First-principles data

According to DFT (r2SCAN), cleavage fracture on (311) planes in Al [Fm-3m, No. 225] (cleaved between atomic layers spaced 1.20 Å apart) has an energy per unit area to pull the two half-crystals rigidly apart by 0.15 Å of 0.061 J m⁻², an energy per unit area to pull the two half-crystals rigidly apart by 0.3 Å of 0.212 J m⁻², an energy per unit area to pull the two half-crystals rigidly apart by 0.45 Å of 0.412 J m⁻², an energy per unit area to pull the two half-crystals rigidly apart by 0.6 Å of 0.634 J m⁻², an energy per unit area to pull the two half-crystals rigidly apart by 0.8 Å of 0.924 J m⁻² and an energy per unit area to pull the two half-crystals rigidly apart by 1.05 Å of 1.237 J m⁻².